When MgIn2Se4 (Fd-3m) is calculated with HSE06, the calculated bandgap energy is 1.8 eV.
We ran TPSSh on cubic silver hexafluorophosphate (Fm-3m) and found that its calculated bandgap energy is 4.5 eV.
When cubic LuAg2Al (Fm-3m) is calculated with PBEsol, the calculated bandgap energy is 0.0 eV.
We ran PBEsol+D3 on trigonal Mg2Cd2S3Se (P3m1) and found that its calculated bandgap energy is 1.4 eV.
We ran DSH on ScBiOS2 (Ima2) and found that its calculated bandgap energy is 1.9 eV.
We ran HSE06 on tetragonal Pt4Pd6LiAu (I4/mmm) and found that its calculated bandgap energy is 0.0 eV.
We ran HSE06 on orthorhombic Al6P5As (C222) (+2.4% uniaxial strain along [010], other dimensions held) and found that its calculated bandgap energy is 2.2 eV.
When orthorhombic Ti3GaC (Cmcm) (-0.8% uniaxial strain along [001]) is calculated with PBEsol, the calculated bandgap energy is 0.0 eV.
We ran RS-DDH on triclinic MgGa2SeSTe2 (P1) and found that its calculated bandgap energy is 2.5 eV.
When monoclinic BaBeGeO4 (Cm) is calculated with DD-PBE0, the calculated bandgap energy is 7.2 eV.
When Cd4SSe2Te (R3m) is calculated with HISS, the calculated bandgap energy is 1.2 eV.
We ran LDA on orthorhombic CsClF2 (Pnnm) and found that its calculated bandgap energy is 3.8 eV.
When tetragonal MgLa2Y (P4mm) (-0.8% biaxial strain in the (001) plane) is calculated with WC, the calculated bandgap energy is 0.0 eV.
We ran revM11 on orthorhombic zirconium germanate (Cmmm) and found that its calculated bandgap energy is 8.9 eV.
We ran r2SCAN on rhombohedral CsAcSe2 (R-3m) and found that its calculated bandgap energy is 2.8 eV.
When orthorhombic HfMoTi2N4 (Pmm2) is calculated with r2SCAN, the calculated bandgap energy is 0.0 eV.